With r²SCAN+rVV10, we obtain for CsCuPaTe3 [Cmcm] a total magnetic moment per atom of 0.00 μB/atom.

Calculations on AgPuF6 [P-31c] with r²SCAN+U yield a total magnetic moment per atom of 0.38 μB/atom.

With r2SCAN, we obtain for CsCl-type CeHg [Pm-3m] a total magnetic moment per atom of 0.00 μB/atom.

Calculations on Sc3Mg8 [R-3m] with r2SCAN yield a total magnetic moment per atom of 0.00 μB/atom.

With r²SCAN+U, we obtain for LiEuNiF6 [P-31c] a total magnetic moment per atom of 0.00 μB/atom.

Calculations on Na2Fe2OSe2 [I4/mmm] with r2SCAN yield a total magnetic moment per atom of 0.00 μB/atom.

With r2SCAN, we obtain for La2MnNiGe4 [Amm2] a total magnetic moment per atom of 0.00 μB/atom.

With r²SCAN+U, we obtain for Co2O(CO3)2 [C2] a total magnetic moment per atom of 0.00 μB/atom.